Computed values

When Ti diffusion via vacancies in ScAl3 (Pm-3m) (Al-site substitutional–vacancy pair, vacancy also on the Al site) is calculated with DFT (r2SCAN) (remark: this method missed its lab check; an upper bound), the activation energy of diffusion at a fixed vacancy concentration is 1.17 eV. When an O atom (bonded to 1 In, 2 Ga and 1 Zn; 3.98 Å from the defect) at interstitial H (charge -1; as a hydroxyl; nearest metals Ga at 2.4 Å, In at 2.6 Å, Ga at 2.7 Å, Zn at 2.8 Å and In at 3.3 Å) in amorphous InGaZnO4 is calculated with HSE06 on r2SCAN geometries (remark: such values missed their lab check; a learned potential made the glass; it may ionize in a larger cell; metals trap two of the electrons, and in HSE06 such forms are almost never as stable as charge +1), the quadrupole coupling C_Q of ¹⁷O is -4.53 MHz. When AlRu (Pm-3m) (uniaxial tension along [100] superimposed on a constant hydrostatic tensile stress of 2 GPa, other stress components relaxed, stress and strain relative to the hydrostatic state) is calculated with RPBE, the true tensile stress (at 1% tensile strain) is 1.96 GPa, the true tensile stress (at 2.5% tensile strain) is 4.73 GPa, the true tensile stress (at 5% tensile strain) is 8.94 GPa, the true tensile stress (at 7.5% tensile strain) is 12.7 GPa, the true tensile stress (at 10% tensile strain) is 15.9 GPa and the true tensile stress (at 12.5% tensile strain) is 18.6 GPa. When the third transition state in the aqueous cleavage of the Ge-Ge bond of Ge(GeH3)2F-GeH3 (a cluster model of germanium) by F⁻ (3 further explicit waters, etchant at 1 mol/L, associative path; at this point: H transfer) is calculated with ωB97M-V/SMD//B3LYP-D4, the intrinsic atomic orbital charge on the central Ge is 0.96 e and the intrinsic atomic orbital charge on the leaving Ge is -0.20 e. We ran DFT (r2SCAN) on diffusion of interstitial Pt in beta-Ga2O3 (path: the lowest for long-range travel along one line, charge 0) (remark: not checked against measurements) and found that its lowest principal value of the saddle's elastic dipole less the ground state's orientation average (positive if it expands the crystal) is -1.1 eV, its middle principal value of the saddle's elastic dipole less the ground state's orientation average (positive if it expands the crystal) is 2.2 eV and its highest principal value of the saddle's elastic dipole less the ground state's orientation average (positive if it expands the crystal) is 7.1 eV. When Al impurity at the coincidence interface of (111)-oriented Cu and (0001)-oriented Ti (one solute per 0.66 nm² of interface, lattice-matched at 4:3 surface cells with a 30° twist, mismatch strain of -0.6% and -0.6% taken up by Ti) is calculated with DFT (PBEsol) (remark: not checked against measurements; an idealized interface, with no sites tried inside the Ti), the segregation energy from a substitutional site in bulk Cu (negative if bound) (most stable site) is 0.01 eV. We ran hybrid DFT (HSE06) on the point defect Sr_Ga in wurtzite GaN (minimum-energy configuration at every charge state) (remark: not checked against measurements) and found that its lowest principal value of the elastic dipole (positive if it expands the crystal) (charge -1, Fermi level at the valence band top) is 18.5 eV, its middle principal value of the elastic dipole (positive if it expands the crystal) (charge -1, Fermi level at the valence band top) is 19.8 eV and its highest principal value of the elastic dipole (positive if it expands the crystal) (charge -1, Fermi level at the valence band top) is 19.8 eV. We ran RPBE//rev-vdW-DF2 on the reaction TiCp(NH)Cl2* → TiCpNCl2* + H* on N/Ti-terminated TiN(100) and found that its activation barrier from the adsorbed reactant is 1.08 eV. We ran PBEsol on HSE06 geometries on the model's 3 C atoms bonded to three Si and one O in the 4H-SiC in a stack of 4H-SiC with SiO2 films on its polar faces (model 3) (remark: atoms' shifts narrowly missed their lab check; one small model of the interface) and found that its mean initial-state C 1s binding-energy shift (relative to the mean line inside the 4H-SiC) is 1.31 eV, its lowest initial-state C 1s binding-energy shift (relative to the mean line inside the 4H-SiC) is 1.21 eV and its highest initial-state C 1s binding-energy shift (relative to the mean line inside the 4H-SiC) is 1.37 eV. We ran HSE06-D3(BJ)//r2SCAN+rVV10 with a ωB97M-V cluster correction on the etch step (*N)2(*NH)SiCl + HF(g) + H2O(g) → (*N)2(*NH)SiF + HCl(g) + H2O(g) (HF replacing Cl, with H2O as the proton's relay) on NH2/NH-terminated β-Si3N4(0001) (6.0 NH2/nm², 6.0 NH/nm²) (supercell cross-section 1.50 nm²) (remark: not checked against measurements) and found that its co-adsorption energy of both molecules before reaction (negative if bound) is -1.05 eV, its reaction energy (from the separated reactants to the separated products) is -0.47 eV, its reaction energy (from the separated reactants to the adsorbed products, before desorption) is -1.19 eV and its desorption energy of both gaseous products is 0.72 eV. We ran r2SCAN+rVV10 on H2O adsorbed on a full inhibitor layer of butanethiol (bound by BuSH + OH* → C4H9S* + H2O; 2.7 per nm²) on amorphous TiO2 surface bearing 4.1 OH groups per nm² (simulation cell cross-section 1.46 nm²) (remark: this method missed its lab check on layers' densities and losses; one patch of a glass that a learned potential made) and found that its molecular adsorption energy (negative if bound) is -0.87 eV. When the reaction AlCl2* + F* → Al vacancy + AlFCl2(g) at a top Al atom (originally bonded to 4 F and 2 O) on AlOF (amorphous) (rebuilt surface structure, A_cell = 1.39 nm²) is calculated with HSE06-D3(BJ)//r2SCAN+rVV10 (remark: not checked against measurements; a state may be metastable; one site of one small amorphous model), the desorption energy of the etch product is 5.19 eV. When thiophene adsorbed on Co(0001), with a full layer of H in fcc hollows (intact molecule, surface coverage 1.19 nm^-2) is calculated with vdW-DF2 (remark: not checked against measurements; at best metastable, as a reacted form is lower in r2SCAN+rVV10), the adsorption energy (negative if bound) is -0.40 eV. We ran one-shot HSE06 on r2SCAN+rVV10 orbitals and geometries on an unsupported 8-cation-layer (011) slab cleaved from ferroelectric o-Hf0.5Zr0.5O2 (Pca21) (polar axis c, Hf and Zr in alternate planes, at +3% biaxial strain, bare, faces named by its polarization as cut) (remark: not checked against measurements; the film left that phase as it relaxed, and what it became depends on the search; the k-mesh can miss a band edge) and found that its ionisation energy (polarization's positive face) is 7.06 eV, its ionisation energy (polarization's negative face) is 7.07 eV, its electron affinity (polarization's positive face) is 1.55 eV, its electron affinity (polarization's negative face) is 1.56 eV and its calculated band gap (counting any surface states) is 5.5 eV. When lanthanum-doped Hf0.5Zr0.5O2 in the polar Pca2_1 phase, La on 12.5% of cation sites with compensating V_O on 3.12% of O sites ((111) film with εxx = εyy = 0% in the film plane, one quasirandom Hf14Zr14La4O62 supercell, monodomain, index 1 for the long axis, index 3 for the polarization direction relative to fluorite) is calculated with r2SCAN+rVV10 (remark: not checked against measurements), the elastic constant C44 is 64 GPa, the elastic constant C55 is 56 GPa and the elastic constant C66 is 78 GPa. When the surface reaction between Zn(C2H5)* and MoO2I2* giving Zn(C2H5)I* and MoO2I* on molybdenum (110) is calculated with harmonic transition-state theory on optB88-vdW//rev-vdW-DF2 (remark: the same calculation in rev-vdW-DF2 missed its lab check on barriers; close to its periodic image, so may depend on the cell's size; no saddle, and the path may rise further; a reactant or product has no intact minimum), the log10 of the forward rate constant in s⁻¹ (200 °C, per site at unit coverages) is 5.5, the log10 of the forward rate constant in s⁻¹ (300 °C, per site at unit coverages) is 6.7 and the log10 of the forward rate constant in s⁻¹ (400 °C, per site at unit coverages) is 7.4. When a two-atom system of uncharged Li and Y in free space (lab energies for Y on stationary Li, classical scattering off the repulsive wall of the lowest electronic state found) is calculated with scalar-relativistic r2SCAN (remark: not checked against measurements), the nuclear stopping cross section (at 1381 eV) is 389 eV Å², the nuclear stopping cross section (at 4143 eV) is 578 eV Å², the nuclear stopping cross section (at 13811 eV) is 795 eV Å² and the nuclear stopping cross section (at 41432 eV) is 867 eV Å². When a two-atom system of uncharged F and Lu in free space (lowest-energy state found, with respect to the isolated atoms) is calculated with scalar-relativistic MP2 (remark: not checked against measurements), the interaction energy (0.2 Å apart) is 10041.2 eV, the interaction energy (0.25 Å apart) is 6131.8 eV, the interaction energy (0.3 Å apart) is 3971.2 eV, the interaction energy (0.35 Å apart) is 2640.0 eV, the interaction energy (0.4 Å apart) is 1807.5 eV and the interaction energy (0.45 Å apart) is 1276.5 eV. When a lone cobalt (Co) atom on free-standing pristine monolayer 1H-WSe2, lattice stretched 2% in both in-plane directions is calculated with RPBE on r2SCAN+rVV10 geometries (remark: the same calculation in r2SCAN+rVV10 missed its lab check), the binding energy (at its deepest site, against the free atom, positive if bound) is 1.46 eV and the energy relative to the free atom (at the transition state for passing through) is -0.73 eV. When the removal of one surface atom as CuBr(g) on Br adsorbed on clean Cu(100), coverage 15.8 nm⁻² (1.01 nm^2 surface supercell) is calculated with RPBE//r2SCAN+rVV10 (remark: not checked against measurements; a rebuilt layer, which a real surface needn't reach; an upper bound), the removal energy (at the easiest site found, with any ligands taken from the surface) is 1.20 eV. We ran r2SCAN+rVV10 on the Ag(110)/wz-AlN(0001)/Ag(110) heterostructure under short-circuit conditions (8 cation planes thick, fcc Ag strained to fit the film, abrupt single-domain model, at the interface that the polarization points toward) (remark: not checked against measurements; the electrode is strained by up to 7.0%; an electrode reconstructed) and found that its distance from the film's outermost cations to the electrode's first plane is 2.38 Å, its buckling of the electrode's first plane is 0.12 Å, its Bader charge of the nearer half of the electrode is -4.64 e/nm², its mean Bader charge of the film's outermost N is -2.39 e and its greatest height of the film's N beyond its outermost cations is -0.59 Å. When the gas-phase electron-impact dissociative ionization AlHF2 + e⁻ → F⁺ + AlHF + 2e⁻ is calculated with ωB97M-V//ωB97X-D3(BJ) (remark: not checked against measurements), the thermochemical threshold energy at 0 K is 24.22 eV. When the gas-phase dissociative electron attachment e⁻ + Ir(thd)(CO)2 → Ir(CO)2 + thd⁻ (thd: 2,2,6,6-tetramethyl-3,5-heptanedionato) is calculated with ωB97M-V//ωB97X-D3(BJ) (remark: not checked against measurements), the thermochemical threshold energy at 0 K is 1.67 eV. When gaseous Zr(NMe2)3(OEt) is calculated with PBE0-D3(BJ), the Zr-N distance (centre to ligand) is 2.045 Å, the Zr-O distance (centre to ligand) is 1.946 Å, the intrinsic atomic orbital charge on the central Zr is 1.43 e and the Bader charge on the central Zr is 2.45 e.